r2SCAN predicts that In_Ag⁰ (site 3 of 4) in Ag₉ZnIn₂ (space group P4/mmm) (24-atom supercell, referenced to the pure elements) (remark: doubtful) has a defect formation energy of 0.3 eV. MACE-MPA-0 (machine-learned potential) predicts that V_Zn⁰ in Nb₃Zn (space group Pm3̄n) (32-site supercell, μ_Nb at the Nb-rich limit) has a defect formation energy of 2.4 eV. HSE06 gives Hᵢ⁰ in TiIrGe (space group Pnma) (24-atom supercell, referenced to the pure elements) (remark: doubtful: it includes the strain energy of another functional's geometry) a defect formation energy of 0.2 eV. HSE06 gives Mo_Ta⁰ (next to 5 Mo and 9 Ta) in TaMo (space group P4/nmm) (32-site supercell, μ_Ta at the Ta-rich limit) (remark: doubtful: it includes the strain energy of another functional's geometry) a defect formation energy of 0.4 eV. LDA predicts that Oᵢ⁰ in In₂Ga₅PAs₆ (space group R3m) (42-atom supercell, referenced to the pure elements) (remark: doubtful: it includes the strain energy of another functional's geometry) has a defect formation energy of -1.4 eV. HSE06 gives a neutral Cu interstitial in Cd6SSe2Te3 (space group Pmm2) (24-atom cell, from the pure elements) (remark: doubtful: it includes the strain energy of another functional's geometry) a defect formation energy of 1.8 eV. PET-OMat-S (machine-learned potential) gives a neutral Sr-on-Pt antisite (4-fold site) in Sr2Pt3PdSi4 (space group P-4m2) (30-atom cell, from the pure elements) a defect formation energy of 3.1 eV. WC gives V_Cd⁰ (site 1 of 6) in ordered Cd₀.₇₅Zn₀.₂₅S (space group P3m1) (48-atom supercell, referenced to the pure elements) (remark: doubtful: it includes the strain energy of another functional's geometry) a defect formation energy of 4.2 eV. r2SCAN+rVV10 predicts that Mo_Ag⁰ in Mo₇Ag (space group C2/m) (32-site supercell, μ_Ag at the Ag-rich limit) has a defect formation energy of -2.5 eV. BEEF-vdW predicts that Hf_Ti⁰ in Hf₂TiC₃ (space group P3̄m1) (48-atom supercell, referenced to the pure elements) (remark: doubtful: it includes the strain energy of another functional's geometry) has a defect formation energy of -0.3 eV. PET-OMat-S (machine-learned potential) gives Fe_V⁰ in VFe₆Ir (space group P4/mmm) (32-atom supercell, referenced to the pure elements) a defect formation energy of 0.5 eV. HSE06 predicts that a neutral Y-on-Mo antisite in Y3MoC3 (space group Cmcm) (28-atom cell, from the pure elements) (remark: doubtful: it includes the strain energy of another functional's geometry) has a defect formation energy of 2.4 eV. SCAN+rVV10 gives a neutral Rb vacancy (site 1 of 2) in CsRb2YI6 (space group R3) (30-atom cell, from the pure elements) (remark: doubtful: it includes the strain energy of another functional's geometry) a defect formation energy of 4.3 eV. HSE06 predicts that V_Ti⁰ (site 2 of 2) in Ti₃C₂O (space group C2/m) (36-atom supercell, referenced to the pure elements) (remark: doubtful: it includes the strain energy of another functional's geometry) has a defect formation energy of 4.9 eV. HSE06 gives V_Se⁰ (site 3 of 3) in La₆CuSe₅ (space group C2/m) (36-atom supercell, referenced to the pure elements) (remark: doubtful: it includes the strain energy of another functional's geometry) a defect formation energy of 4.9 eV. PBEsol gives V_Cd⁰ in MgCdZn₄Te₆ (space group P3m1) (48-atom supercell, referenced to the pure elements) (remark: doubtful) a defect formation energy of 2.0 eV. r2SCAN gives V_O⁰ (site 2 of 3) in Sr₂AlBiO₆ (space group P2₁/c) (40-atom supercell, referenced to the pure elements) a defect formation energy of 2.1 eV. BEEF-vdW gives Ga_In⁰ (site 1 of 2) in In₂GaAsSb₂ (space group P4̄m2) (24-atom supercell, referenced to the pure elements) (remark: doubtful: it includes the strain energy of another functional's geometry) a defect formation energy of -0.3 eV. rev-vdW-DF2 predicts that V_Te⁰ (site 1 of 4) in Ge₆SSeTe₄ (space group P1) (24-atom supercell, referenced to the pure elements) (remark: doubtful: it includes the strain energy of another functional's geometry) has a defect formation energy of 2.3 eV. r2SCAN gives Tiᵢ⁰ in ordered Zr₀.₅Ti₀.₅Sb (space group P2₁) (32-atom supercell, referenced to the pure elements) a defect formation energy of 2.9 eV. r2SCAN+rVV10 gives V_Co⁰ in LuCo₃B₂ (space group P6/mmm) (36-atom supercell, referenced to the pure elements) a defect formation energy of 2.4 eV. LDA predicts that P_As⁰ in a sheet of AsP₅ (30-site supercell, μ_As at the As-rich limit) (remark: doubtful: it includes the strain energy of another functional's geometry) has a defect formation energy of -0.4 eV. LAK gives Scᵢ⁰ in AcScTeO₆ (space group P312) (27-atom supercell, referenced to the pure elements) (remark: doubtful: it includes the strain energy of another functional's geometry) a defect formation energy of -1.5 eV. MACE-MPA-0 (machine-learned potential) gives V_Ba⁰ in BaMgPdZn (space group R3m) (32-atom supercell, referenced to the pure elements) a defect formation energy of 2.0 eV. r2SCAN+D3(BJ) gives V_Au⁰ in ordered Ba₀.₅Ca₀.₅AuSb (space group P3̄m1) (24-atom supercell, referenced to the pure elements) a defect formation energy of 0.8 eV. r2SCAN predicts that Sn_Ge⁰ in ordered Sn₀.₅Ge₀.₅Se₂ (space group P4̄2c) (24-atom supercell, referenced to the pure elements) has a defect formation energy of -0.1 eV. r2SCAN predicts that Cuᵢ⁰ in BeHg₆Te₇ (space group R3) (28-atom supercell, referenced to the pure elements) (remark: doubtful) has a defect formation energy of 1.1 eV. LDA predicts that Se_Te⁰ (site 1 of 2) in Cd₆SSe₃Te₂ (space group Pm) (24-atom supercell, referenced to the pure elements) (remark: doubtful: it includes the strain energy of another functional's geometry) has a defect formation energy of -0.4 eV. optB88-vdW gives a neutral C vacancy (next to 1 Hf and 5 Ti) in HfTi4C5 (space group I4/m) (40-atom cell, from the pure elements) (remark: doubtful: it includes the strain energy of another functional's geometry) a defect formation energy of 1.0 eV. PBEsol predicts that a neutral K vacancy in KLi6TaO6 (space group R-3m) (56-atom cell, from the pure elements) has a defect formation energy of 3.2 eV. MACE-MPA-0 (machine-learned potential) gives Co_Sc⁰ in ScCoCuIn (space group F4̄3m) (32-atom supercell, referenced to the pure elements) a defect formation energy of 1.7 eV. r2SCAN+D3(BJ) gives V_P⁰ (site 2 of 2) in Ga₇P₆As (space group R3) (28-atom supercell, referenced to the pure elements) (remark: doubtful: it includes the strain energy of another functional's geometry) a defect formation energy of 4.2 eV.